| Crystal | Space group | System | Method | Bader charge of P (mean over 3 atoms 3.2 Å from the defect's centre) [e] | Bader charge of In (mean over 3 atoms 3.3 Å from the defect's centre) [e] | Bader charge of P (mean over 2 atoms 4.4 Å from the defect's centre) [e] | Bader charge of In (mean over 3 atoms 5.2 Å from the defect's centre) [e] | Bader charge of P (mean over 3 atoms 5.3 Å from the defect's centre) [e] |
|---|---|---|---|---|---|---|---|---|
| zinc-blende InP | F-43m | Cd on In's site next to S on P's site, charge 0 | DFT (r2SCAN) | -0.81 | 0.89 | -0.82 | 0.82 | -0.82 |